DFT results

We ran HSE06 on CuZn4S4Cl (P213) and found that its calculated energy gap is 2.98 eV.
We ran r2SCAN on Au2Ta (Immm) and found that its formation energy per atom is -0.06 eV/atom.